We ran RPBE on an individual Sn atom on the (111) surface of Ir (remark: the same calculation in r2SCAN+rVV10 missed its lab check on metal adatoms) and found that its adatom binding energy relative to the free atom (negative = bound) is -4.079 eV.
When an individual Pd atom on the (100) surface of Mo is calculated with r²SCAN+rVV10 (remark: this method missed its lab check on metal adatoms; the slab's magnetism may be an artefact), the adatom binding energy relative to the free atom (negative = bound) is -4.990 eV.
When an individual Na atom on the (111) surface of Pt is calculated with RPBE (remark: the same calculation in r2SCAN+rVV10 missed its lab check on metal adatoms), the adatom binding energy relative to the free atom (negative = bound) is -2.638 eV.
When an individual F atom on the (100) surface of Au is calculated with RPBE (remark: not checked against measurements), the adatom binding energy relative to the free atom (negative = bound) is -2.800 eV.
When an individual Ge atom on the (100) surface of Rh is calculated with r²SCAN+rVV10 (remark: not checked against measurements; the program warned about an electronic state), the adatom binding energy relative to the free atom (negative = bound) is -6.158 eV.
When one Pt adatom on the Co(0001) surface biaxially compressed by 1.5% is calculated with RPBE (remark: the same calculation in r2SCAN+rVV10 missed its lab check on metal adatoms), the adatom binding energy relative to the free atom (negative = bound) is -4.348 eV.
When a single Sb adatom on Si(111), with one H on each top Si atom is calculated with PBEsol (remark: not checked against measurements; it has partly or wholly broken a bond of the surface), the adatom binding energy relative to the free atom (negative = bound) is -1.656 eV.
When a single Zn adatom on α-quartz SiO2(0001) with 9.7 geminal silanols per nm² is calculated with r²SCAN+rVV10 (remark: this method missed its lab check on metal adatoms; the adatom is only metastable, as it can react with the surface), the adatom binding energy relative to the free atom (negative = bound) is -0.147 eV.
When a single W adatom on the bare wurtzite ZnO(10-10) surface is calculated with HSE06+D3(BJ)//r²SCAN+rVV10 (remark: the same calculation in r2SCAN+rVV10 missed its lab check on metal adatoms; the adatom is metastable, as it's lower once it enters or rearranges the surface; the program warned about an electronic state), the adatom binding energy relative to the free atom (negative = bound) is -2.914 eV.